Within GGA-PBEsol, LaSSb [Pmmn, orthorhombic] (lattice parameters set to LaAsS values) is found to have a ⟨d_NN⟩ of 2.834 angstrom and a mean distance between the antimony site and the 2 closest atoms of 2.809 angstrom.
intermetallic Ta5Cu [C2/m, monoclinic] (lattice parameters set to Mo5Cu values) was studied in r²SCAN, where its ⟨d_NN⟩ equals 2.592 angstrom and its mean distance between the tantalum site and the 12 closest atoms equals 2.814 angstrom.
FeNi6Ge [P4/mmm] (+1.6% uniaxial strain along [001], other dimensions held) was studied in GGA-PBEsol, where its ⟨d_NN⟩ equals 2.479 angstrom, its shortest Ge nearest-neighbour distance equals 2.485 angstrom and its longest Ge–neighbour distance in the first coordination sphere equals 2.522 angstrom.
intermetallic SrLa2Ag3Au3 [P-62m, hexagonal] (lattice parameters set to SrLa2Cu3Ag3 values) was studied in r²SCAN, where its ⟨d_NN⟩ equals 2.822 angstrom and its mean distance between the gold site and the 3 closest atoms equals 2.619 angstrom.
Within HSE06, In2Ga2BAs5 [Cm] (+2% uniaxial strain along [100], other dimensions held) is found to have a ⟨d_NN⟩ of 2.361 angstrom, a shortest In nearest-neighbour distance of 2.581 angstrom and a longest In–neighbour distance in the first coordination sphere of 2.673 angstrom.
Br2IV [Ama2, orthorhombic] (collinear uudd ordering) was studied in rev-vdW-DF2, where its ⟨d_NN⟩ equals 2.579 angstrom.
Within GGA-PBEsol, potassium hydrogen difluoride [C2/m, monoclinic] (lattice parameters set to TlHF2 values) is found to have a ⟨d_NN⟩ of 1.558 angstrom and a mean distance between the potassium site and the 6 closest atoms of 2.776 angstrom.
disodium cyanamide [C2/m, monoclinic] (+2% biaxial strain parallel to (001), zero out-of-plane strain) was studied in HSE06, where its ⟨d_NN⟩ equals 1.702 angstrom, its shortest N nearest-neighbour distance equals 1.233 angstrom and its longest N–neighbour distance in the first coordination sphere equals 1.233 angstrom.
Within r²SCAN, the cobalt aluminum silicide Co4Al3Si [R3, rhombohedral] (sheared by +3.6% between the [1-100] and [0001] axes) is found to have a ⟨d_NN⟩ of 2.313 angstrom, a shortest Al nearest-neighbour distance of 2.346 angstrom and a longest Al–neighbour distance in the first coordination sphere of 2.860 angstrom.
Within GGA-PBEsol, intermetallic Ti3Co3RuAl [C2221, orthorhombic] (sheared by +6.75% between the [100] and [010] axes) is found to have a ⟨d_NN⟩ of 2.460 angstrom, a shortest Co nearest-neighbour distance of 2.429 angstrom and a longest Co–neighbour distance in the first coordination sphere of 3.006 angstrom.
intermetallic Cd3Dy [I4/mmm, tetragonal] (uniaxial strain ∥ [110]: +2.4%, transverse dimensions constant) was studied in GGA-PBEsol, where its ⟨d_NN⟩ equals 3.089 angstrom, its shortest Dy nearest-neighbour distance equals 3.089 angstrom and its longest Dy–neighbour distance in the first coordination sphere equals 3.089 angstrom.
Within GGA-PBEsol, zinc metavanadate [C2/m, monoclinic] (lattice parameters set to CdV2O6 values) is found to have a ⟨d_NN⟩ of 1.767 angstrom and a mean distance between the zinc site and the 6 closest atoms of 2.159 angstrom.
Within r²SCAN, ordered In0.75Al0.25P [R-3m, rhombohedral] (uniaxial strain ∥ [0001]: +3%, transverse dimensions constant) is found to have a ⟨d_NN⟩ of 2.694 angstrom, a shortest P nearest-neighbour distance of 2.595 angstrom and a longest P–neighbour distance in the first coordination sphere of 2.794 angstrom.
Within r²SCAN, Mg7Se5Te2 [R3m, rhombohedral] (uniaxial strain ∥ [11-20]: +2%, transverse dimensions constant) is found to have a ⟨d_NN⟩ of 2.610 angstrom, a shortest Mg nearest-neighbour distance of 2.582 angstrom and a longest Mg–neighbour distance in the first coordination sphere of 2.804 angstrom.
the titanium tungsten aluminum carbide TiW2AlC2 [P63/mmc, hexagonal] (+3% biaxial strain parallel to (0001), zero out-of-plane strain) was studied in r²SCAN, where its ⟨d_NN⟩ equals 2.269 angstrom, its shortest Ti nearest-neighbour distance equals 2.197 angstrom and its longest Ti–neighbour distance in the first coordination sphere equals 2.197 angstrom.
Na2InBiCl6 [R3] (on the lattice of Na2InBiBr6) was studied in r²SCAN, where its ⟨d_NN⟩ equals 2.832 angstrom and its mean distance between the chlorine site and the 4 closest atoms equals 3.022 angstrom.
the vanadium molybdenum germanide V2MoGe [Ama2, orthorhombic] (lattice parameters set to V2MoSi values) was studied in r²SCAN, where its ⟨d_NN⟩ equals 2.432 angstrom and its mean distance between the germanium site and the 12 closest atoms equals 2.656 angstrom.
the indium scandium oxide In3ScO6 [R-3, rhombohedral] (lattice parameters set to Y3ScO6 values) was studied in r²SCAN, where its ⟨d_NN⟩ equals 2.169 angstrom and its mean distance between the indium site and the 6 closest atoms equals 2.272 angstrom.
the lutetium tantalum oxide Lu6TaO12 [R-3, rhombohedral] (-3% biaxial strain parallel to (0001), zero out-of-plane strain) was studied in r²SCAN, where its ⟨d_NN⟩ equals 2.059 angstrom, its shortest Lu nearest-neighbour distance equals 2.108 angstrom and its longest Lu–neighbour distance in the first coordination sphere equals 2.463 angstrom.
intermetallic IrAgCu2Ga4 [P3m1, trigonal] (lattice parameters set to IrAgCu2Al4 values) was studied in r²SCAN, where its ⟨d_NN⟩ equals 2.515 angstrom and its mean first-shell distance ⟨R⟩ for the Ga site equals 2.804 angstrom.
Co4P4SSe3 [R3, rhombohedral] (+3% biaxial strain parallel to (11-20), zero out-of-plane strain) was studied in HSE06, where its ⟨d_NN⟩ equals 2.267 angstrom, its shortest Se nearest-neighbour distance equals 2.277 angstrom and its longest Se–neighbour distance in the first coordination sphere equals 2.423 angstrom.
Within r²SCAN, NiAs-type PtSn (sheared by +3.6% between the [11-20] and [1-100] axes) is found to have a ⟨d_NN⟩ of 2.748 angstrom, a shortest Sn nearest-neighbour distance of 2.754 angstrom and a longest Sn–neighbour distance in the first coordination sphere of 2.759 angstrom.
the potassium gold gallium fluoride K2AuGaF6 [C2/m, monoclinic] was studied in GGA-PBEsol (remark: doubtful), where its ⟨d_NN⟩ equals 2.058 angstrom and its b lattice parameter equals 9.887 angstrom.
Within r²SCAN, ordered ScTe0.5S0.5 [R3m, rhombohedral] (+2% biaxial strain parallel to (10-10), zero out-of-plane strain) is found to have a ⟨d_NN⟩ of 2.701 angstrom, a shortest Te nearest-neighbour distance of 2.978 angstrom and a longest Te–neighbour distance in the first coordination sphere of 3.031 angstrom.